Calculated properties

With HISS, we obtain for the (100) surface of LaCoNiAs₂ (space group I4̄m2) (film 6.1 angstroms in thickness) a net magnetization of 0.4 μ_B/atom.

With DFT (r2SCAN), we obtain for the (100) surface of Ir2CoZn (space group I-4m2) (9.2 Å film) a net magnetization of 0.4 μ_B/atom.

With optB86b-vdW+SOC, we obtain for the (0001) surface of Ni₃Fe (space group P6₃/mmc) (film 4.0 angstroms in thickness) (remark: doubtful) a net magnetization of 1.2 μ_B/atom.

Calculations on Y₂Ni₂Se (space group R3̄m) with DFT (LDA) yield a net magnetization of 0.0 μ_B/atom.

Calculations on the (001) surface of Fe₃Pt₂Pd (space group P2/m) (film 13.0 angstroms in thickness) with DFT (r2SCAN) yield a net magnetization of 1.8 μ_B/atom.

With DFT (PBEsol), we obtain for the (101̄0) surface of Cs₂LiCrBr₆ (space group P3̄m1) (film 6.4 angstroms in thickness) a net magnetization of 0.3 μ_B/atom.

Calculations on Co4Zn (space group I4/m) with DFT (PBEsol) yield a net magnetization of 1.2 μ_B/atom.

With HSE03, we obtain for MnCo₂Zn (space group Fm3̄m) a net magnetization of 1.7 μ_B/atom.

With DFT (r2SCAN), we obtain for TiMoWO₉ (space group P4mm) (remark: doubtful: two programs disagree under PBEsol) a net magnetization of 0.2 μ_B/atom.

Calculations on the (101̄0) surface of NiGaF₆ (space group R3̄) (film 5.6 angstroms in thickness) with DFT (r2SCAN) yield a net magnetization of 0.2 μ_B/atom.

With SOGGA, we obtain for a sheet of MnS6F2 (space group C2/m) (2 layers) (remark: not the ground state) a net magnetization of 0.6 μ_B/atom.

With hybrid DFT (HSE06), we obtain for the (110) surface of Co5InAl4 (space group P4/mmm) (4.0 Å film) a net magnetization of 0.8 μ_B/atom.

With DFT (r2SCAN), we obtain for the (0001) surface of V₃Ru₂Fe₂ (space group R3̄m) (film 5.9 angstroms in thickness) (remark: doubtful) a net magnetization of 0.3 μ_B/atom.

Calculations on ZnCuSn₂O₆ (space group R3) with r2SCAN+SOC yield a net magnetization of 0.1 μ_B/atom.

With DFT (PBEsol), we obtain for ScNi₅ (space group Cmmm) a net magnetization of 0.2 μ_B/atom.

With r2SCAN+rVV10, we obtain for the (110) surface of NiAsO₄ (space group I4₁md) (film 13.2 angstroms in thickness) a net magnetization of 0.2 μ_B/atom.

With DFT (r2SCAN), we obtain for the (112̄0) surface of Co₂AgAl₄ (space group R3m) (film 5.6 angstroms in thickness) a net magnetization of 0.4 μ_B/atom.

With PBEsol+U+SOC, we obtain for NdRu2P2 (space group I4/mmm) (remark: not the ground state) a net magnetization of 0.6 μ_B/atom.

Calculations on Cs2InCrI2Cl4 (space group I4/mmm) with HISS yield a net magnetization of 0.3 μ_B/atom.

Calculations on Fe3Co2Pt4 (space group C2/m) with BEEF-vdW yield a net magnetization of 1.5 μ_B/atom.

Calculations on the (010) surface of Zr2VN3 (space group Immm) (6.7 Å film) with DFT (PBEsol) yield a net magnetization of 0.0 μ_B/atom.

With hybrid DFT (HSE06), we obtain for the (101̄0) surface of Rb₂MnHgCl₆ (space group R3̄) (film 8.4 angstroms in thickness) (remark: not the ground state) a net magnetization of 0.5 μ_B/atom.

With DFT (LDA), we obtain for the (100) surface of Fe₄CoPdNi₂ (space group I4mm) (film 9.0 angstroms in thickness) a net magnetization of 1.8 μ_B/atom.

With sX-LDA, we obtain for the (001) surface of Ba₂VO₄ (space group I4/mmm) (film 6.6 angstroms in thickness) a net magnetization of 0.1 μ_B/atom.